Calculated properties

With PBEsol, we obtain for NbTeF2 (P4/mmm) (+3.6% biaxial strain in the (001) plane) a density of states within about 0.2 eV of the Fermi level of 0.643 states/eV per atom, a mean Fermi velocity of 4.192 10⁵ m/s, an energy relative to the unstrained cell of 36.39 meV/atom and a mean in-plane stress, positive in tension of 6.874 GPa.